DFT results

According to RPBE//rev-vdW-DF2, the (112̄2) vanadium disilicide surface in P6₂22 (outer planes as cut: VSi2/VSi2/VSi/Si at depths of 0.0/0.3/0.6/0.7 Å) (remark: not checked against measurements) has a surface energy of 1.97 J m-2.
At the LDA on r²SCAN+rVV10 geometries level, a free-standing (001) slab of monoclinic (P21/c) HfO₂ with 6 cation layers (with 1 × (O replaced by 2 F) on each face per 26 Å² cell) (remark: not checked against measurements) shows a surface energy (mean of both faces, relative to the crystal and free HF and H2O at 0 K) of 0.10 J m-2, an energy measured from bulk monoclinic (P21/c) and reservoirs of free HF and H₂O at 0 K of 27.9 meV per cation, a reaction energy ΔEr of the pristine film with HF, releasing H₂O, per O replaced by 2 F (negative if favourable) of -3.104 eV and an abs(E_vac(top face) − E_vac(bottom face)) of 0.00 eV.